DFT results

formula  symmetry  system  functional  remark  result
CsGe6Nb24Te24  P4/m  -  r2SCAN+rVV10  -  mean surface energy of the equilibrium morphology 0.18 J m⁻²; surface area fraction of the dominant form on the equilibrium crystal shape 69 %; equilibrium morphology flatness 1; elongation of the Wulff shape 7.97; sphericity (Wulff construction) 0.61; formation energy of a 5 nm nanoparticle -0.548 eV per atom
Al3VO6  Pna2_1  -  r2SCAN meta-GGA  the magnetic order is undecided  net magnetic moment μ 0.20 μ_B/atom
In8W7Se14S8  R3  -  HSE06 hybrid DFT  -  theoretical band gap 1.03 eV
HfZr2TaC2N2  Cmmm  -  r2SCAN meta-GGA  -  net magnetic moment μ 0.00 μ_B/atom
MgCdPtO4  Imma  -  HSE06 hybrid DFT  -  theoretical lowest direct bandgap 2.69 eV; theoretical fundamental gap including spin–orbit effects 2.70 eV
Ti3Ir2C2  R-3m  -  r2SCAN meta-GGA  -  crystallographic density Dx 10.69 g/cm3; signed distance to the hull of all other phases (positive above) 192 meV per atom; E_coh per atom 6.95 eV per atom; electronic density of states at the Fermi level N(EF) 0.36 per eV per atom
Na2MnTeO6  P-31c  -  r2SCAN+rVV10  -  net magnetic moment μ 0.00 μ_B/atom
Zr15WN16  P-6m2  (20-23) surface  r2SCAN meta-GGA  -  E_surf 2.05 J m⁻²
Nb2N3  Pnma  (100) facet  r2SCAN meta-GGA  -  workfunction 5.06 eV
Ca2La2NiO6(O2)  C2/m  no spin  r2SCAN meta-GGA  -  enthalpy of formation -2.65 eV per atom
NaSr3Pb3Cl13  R3  -  r2SCAN meta-GGA  -  enthalpy of formation -2.09 eV per atom
Mo2GaB2  Pmmn  -  r2SCAN meta-GGA  -  cell volume per atom 11.1 A^3/atom
ordered In0.625Ga0.375N  P-4  (001) facet  r2SCAN meta-GGA  may be polar  E_surf 2.06 J m⁻²
Tl2WO4 (thallium(I) tungstate)  C2/m  -  r2SCAN+rVV10  -  net magnetic moment μ 0.00 μ_B/atom
Sc3Ga2  P4/mbm  no spin  r2SCAN meta-GGA  -  crystallographic density Dx 4.43 g/cm3; E_coh per atom 4.15 eV per atom; electronic density of states at the Fermi level N(EF) 0.669 per eV per atom
ZrGaAlSi  I-4m2  -  r2SCAN meta-GGA  -  crystallographic density Dx 5.41 g/cm3; signed distance to the hull of all other phases (positive above) 83 meV per atom; E_coh per atom 4.65 eV per atom; electronic density of states at the Fermi level N(EF) 0.42 per eV per atom
Cd4ZnBe3S8  Pc  (110) surface  r2SCAN+rVV10  -  E_surf 0.66 J m⁻²
MgAu2SnO4  P2/m  -  HSE06 hybrid DFT  -  theoretical lowest direct bandgap 1.34 eV; theoretical fundamental gap including spin–orbit effects 1.18 eV; crystallographic density Dx 9.29 g/cm3; signed distance to the hull of all other phases (positive above) 35 meV per atom
AcAgO2  R-3m  -  r2SCAN meta-GGA  -  net magnetic moment μ 0.00 μ_B/atom
LuAl3Te6  P-31c  (30-31) facet  r2SCAN+rVV10  -  E_surf 0.41 J m⁻²
Ac2MgGeO6  R-3  -  r2SCAN meta-GGA  -  cell volume per atom 12.3 A^3/atom
M'-lutetium orthotantalate  -  H in an interstitial position  r2SCAN meta-GGA  -  H binding energy (one added atom) -2.26 eV; excess volume of the cell with one added H atom over the pristine cell 21.2 Å^3; change in total magnetization of the cell upon insertion of one H atom 1 Bohr magnetons
CaHf2Ti2N5  C2/m  -  r2SCAN meta-GGA  -  rigidity modulus 168 GPa; Young modulus 406 GPa
InGeAsO6  P4_2nm  -  r2SCAN+rVV10  -  conduction-band effective mass 0.23 m_e